[SCAN] Cd4PbSeTe4 [I4/mmm], at the lattice parameters of PbSn4SeTe4: average DOS within approximately ±0.2 eV of the Fermi level = 0.363 states/eV per atom
[PBEsol on HSE06 bands+SOC] Te2Se [R3m]: 300 K ab-plane hole mobility μ_h = 75.50 cm² V⁻¹ s⁻¹, hole mobility μ_h along [001] at 300 K = 77.22 cm² V⁻¹ s⁻¹, hole mobility at 300 K averaged over directions in the strained plane = 75.50 cm² V⁻¹ s⁻¹, μ_p normal to the strained plane at 300 K = 77.22 cm² V⁻¹ s⁻¹
[PET-MAD-S 1.6 (machine-learned potential)] Cu5Au3 [Cmmm]: volume per atom = 13.9 Å³ per atom
[HSE06] LaSc3 [Cmmm] (remark: without LO-TO splitting): highest optical phonon frequency at Γ = 197 cm^-1
[r2SCAN] NbTa2Sb [Ama2]: average DOS within approximately ±0.2 eV of the Fermi level = 0.417 states/eV per atom
[vdW-DF2] Mg3Cd3Se5Te [P3m1], -1.6% uniaxial strain along [0001]: volume per atom = 30.9 Å³ per atom
[HSE06] Na2CdSiS3Te [Cm]: mean bond length between the Na site and its 4 nearest neighbours = 2.880 Å
[r2SCAN] ordered Mg0.5Cd1.5SnO4 [R-3m]: E_form = -1.66 eV per atom